Simulation summary

With r²SCAN, we obtain for SrPdIn(001) (Pnma, No. 62) (16.9 Å thick) an E_surf of 0.9 J/m2.